Simulation summary

Formula & Symmetry & Functional & Fermi-level density of states [per eV per atom] \\
\hline
CuSnOS & P4/nmm & r2SCAN+rVV10 & 0.35 \\
SrZrRh & P4/nmm & r2SCAN & 1.07 \\